Compound, System, Functional, Remark, Smallest bond length d(O–Al) [Å], Longest O-Al bond distance [Å], Distance from surface O to the bonded Zr atom of the adsorbate [Å], H-to-acceptor distance in the hydrogen bond received from oxygen [Å]
hydroxylated alpha-phase Al2O3 (0001) with 15.3 × 10¹⁴ bridging OH groups per cm², "surface O atom (bonded to 2 Al, and to Zr of the adsorbate; accepting an H bond from O; level with the adsorbate-free surface's top heavy atom) beside the adsorbed product of the step O-H* + Zr(NEtMe)4 → O-Zr(NEtMe)3* + HNEtMe, coverage 0.73 per nm²", r2SCAN+rVV10, the product may have lower forms, 1.79, 1.88, 2.07, 2.13